a-InGaZnO4, O atom (of a hydroxyl; neighbours Ga at 1.88 Å (which has 4 O), Zn at 2.10 Å (5 O), Zn at 2.23 Å (5 O); H at 0.973 Å; 0.97 Å from the defect) at interstitial H (charge +1; as a hydroxyl; nearest metals Ga at 2.4 Å, Zn at 2.5 Å, Zn at 2.7 Å, Zn at 2.8 Å and Ga at 2.9 Å); LAK on r2SCAN geometries (remark: such values missed their lab check; a learned potential made the glass; includes a lasting rearrangement of the glass); nuclear quadrupole coupling constant C_Q of ¹⁷O -6.47 MHz; quadrupolar asymmetry 0.76
amorphous In-Ga-Zn-O (In:Ga:Zn = 1:3:2), O atom (bonded to 1 In, 1 Ga and 1 Zn; 3.20 Å from the defect) at interstitial H (charge -1; as a hydroxyl; nearest metals Ga at 2.4 Å, Ga at 2.5 Å, Zn at 2.6 Å, Zn at 2.7 Å and In at 2.8 Å); LAK on r2SCAN geometries (remark: such values missed their lab check; a learned potential made the glass; metals trap two of the electrons, and in HSE06 such forms are almost never as stable as charge +1); nuclear quadrupole coupling constant C_Q of ¹⁷O 2.98 MHz
amorphous In-Ga-Zn-O (In:Ga:Zn = 5:1:6), O atom (bonded to 2 In and 1 Ga at 1.87 to 2.21 Å), pristine structure from quench run 1; r2SCAN with semicore states (remark: such values missed their lab check; a learned potential made the glass; the sign means little, as η is near 1); nuclear quadrupole coupling constant C_Q of ¹⁷O 2.24 MHz
amorphous In-Ga-Zn-O (In:Ga:Zn = 10:1:1), O atom (bonded to 3 In at 2.04 to 2.16 Å), pristine structure from quench run 3; HSE06 on r2SCAN geometries (remark: such values missed their lab check; a learned potential made the glass); nuclear quadrupole coupling constant C_Q of ¹⁷O 4.85 MHz